First-principles data

## NbNi₃ on InGaP₂(001)
r²SCAN with HSE06 band edges results
remark: this method failed its lab check
barrier height ΦBn: 0.98 eV
barrier height ΦBp: 0.76 eV

## 1L ZrS₃ on a TaC(100) electrode
r²SCAN+rVV10 with HSE06 band edges results
remark: this method failed a lab check: a barrier's change between two contacts, against spectra
barrier height ΦBn: -0.003 eV
barrier height ΦBp: 2.027 eV